Simulation summary

According to r2SCAN+rVV10, the Si_Bi defect in NiBiF5 (C2/c, #15) (substitution level 1/4) (remark: not the ground state; doubtful: it includes the strain energy of another functional's geometry) has a substitution energy of -0.06 eV.
According to OFR2, Re substituting for Nb in Nb3Te (Pm-3n) (1 in 24) (remark: doubtful: it includes the strain energy of another functional's geometry) has a substitution energy of 1.27 eV.
According to HSE06, the Hf_Y defect in ThSi2-type YSi2 (I41/amd, #141) (substitution level 1/10) has a substitution energy of 1.44 eV.
According to SevenNet-0 (machine-learned potential), the P_Te defect (5-fold site) in TaCoTe2 (P21/c, #14) (substitution level 1/16) (remark: doubtful: it includes the strain energy of another functional's geometry) has a substitution energy of -0.79 eV.